Computed values

According to r²SCAN, O_i in hexagonal lanthanum oxide (spin magnetic moments of 0 and 1 μB in charge states 0 and -1, respectively, metastable in charge state 0) (remark: one charge is never the lowest (negative U); one vibration describes it poorly; from an extrapolated curve; such barriers missed their lab check, and real ones can be far lower) has a classical barrier to electron trapping by the defect in charge state 0, from configuration-coordinate curves of 0.06 eV and a Marcus barrier for electron capture in charge state 0 of 0.00 eV. At the ωB97M-V/SMD//B3LYP-D4 level, the second transition state in the aqueous cleavage of the Ta-O bond of TaO(OH)2-OTaO(OH)2 (a cluster model of Ta2O5) by HF2⁻ (6 further explicit waters, etchant at 1 mol/L, a path on which the metal first binds the new group; at this point: Ta-F forms and 2 H transfers) shows a Wiberg bond order (WBO) of the tantalum–oxygen bond to the leaving group of 0.85, an IAO charge on the central Ta atom of 1.96 e, an intrinsic atomic orbital (IAO) charge of the departing oxygen of -0.83 e and a Wiberg bond index (WBI) for the incipient Ta–F bond of 0.04. According to r²SCAN+rVV10, the band of the Al-N stretch of NH2 bonded to Al and Hf (2 modes per cell) at the reacting site after the step N-H* + N-Hf(NH2)3* → (N)2Hf(NH2)2* + NH3 (earlier: HfCl4 binds at N-H and loses Cl as HCl, then NH3 replaces the grafted group's Cl with NH2, releasing HCl (three times)) on AlN(10-10), with one NH2 on each top Al and one H on each top N (0.9 nm² cell) (remark: not checked against measurements; the product may have lower forms) has an IR intensity per cell from the dynamic dipole normal to the surface of 5.5 km/mol. According to RPBE//r²SCAN+rVV10, the etch step (*O)2SiF2 + HF(g) + NH3(g) → (*O)SiF3 + *OH + NH3(g) (HF breaking the Si-O back bond, with NH3 as the proton's relay; once the site has reacted with 1 HF) on amorphous SiO2 with 1.4 free OH per nm² (at the Si that starts bonded to F at 1.58, F at 1.58, O at 1.59 and O at 1.60 Å, whose 1.60 Å bond breaks, 1.45 nm² cell) (remark: not checked against measurements; a better way to the gas may need less; one patch of a glass that a learned potential made; one site of one small amorphous model; the surface is metastable, as it has a lower form) has an energy required to desorb the volatile reaction product of 0.28 eV. According to GGA-PBEsol, the band of the Al-O stretch of O bonded to two Al and Hf (mixed with the bend of CH bonded to two C; one mode per cell) at the reacting site after the step O-H* + Hf(MeCp)2Me(OMe) → O-Hf(MeCp)2(OMe)* + CH4 on hydroxyl-covered (0001) face of alpha-Al2O3 with 15.3 bridged OH groups/nm² (1.4 nm² supercell) (remark: the product may have lower forms) has a ⟨d⟩ of the stretching bonds of 1.821 Å. At the rev-vdW-DF2//r²SCAN+rVV10 level, the ligand transfer F* + Hhfac → hfac* + HF, which hands hfac to a top Al atom (originally bonded to 5 F) on (11-20) facet of α-AlF3 (surface unit cell of 1.39 nm²) (remark: not checked against measurements; includes a rearrangement after desorption) shows a desorption energy of the gaseous reaction product of -0.43 eV. According to r²SCAN, an O atom (neighbours Ga at 1.83 Å (which has 4 O), Ga at 1.95 Å (5 O), In at 2.08 Å (6 O); 2.68 Å from the defect) at an O vacancy holding two H (charge 0; as two H on metals; the missing O was bonded to 1 In and 2 Ga; nearest metals Ga at 1.9 Å, Ga at 2.0 Å, In at 2.5 Å, In at 3.1 Å and In at 3.3 Å) in amorphous In-Ga-O with In:Ga = 2:1 (remark: such values missed their lab check; a learned potential made the glass) has a ¹⁷O quadrupolar coupling constant C_Q of 5.56 MHz and an electric-field-gradient (EFG) asymmetry η of 0.15. According to transition-state theory on rev-vdW-DF2//r²SCAN+rVV10, the etch step (*O)2Si(OH)2 + H2O(g) → (*O)Si(OH)3 + *OH (H2O breaking the Si-O back bond; once the site has reacted with 1 H2O) on amorphous Si2N2O with surface concentrations [NH2] = 1.7 nm⁻², [OH] = 3.4 nm⁻² and [NH] = 3.4 nm⁻² (Si center with Si-O distances of 1.60, 1.63, 1.63 and 1.63 Å before reaction, 1.60 Å bond cleaved, 1.18 nm² simulation cell) (remark: r2SCAN+rVV10 missed its lab check on barriers; its edge-sharing tetrahedra may be unusually reactive; one patch of a glass that a learned potential made; one site of one small amorphous model; the surface is metastable, as it has a lower form) has a log10 of the elementary-step rate per free surface site in s⁻¹ from the gas at p = 1 Torr and T = 250 °C of -4.6, a log10 of the elementary-step rate per free surface site in s⁻¹ from the gas at p = 1 Torr and T = 600 °C of -2.1, a base-10 logarithm of the first-order rate constant in s⁻¹ for reaction of the adsorbed reactant at 25 °C of -9.9, a base-10 logarithm of the first-order rate constant in s⁻¹ for reaction of the adsorbed reactant at 250 °C of -0.5 and a base-10 logarithm of the first-order rate constant in s⁻¹ for reaction of the adsorbed reactant at 600 °C of 4.6.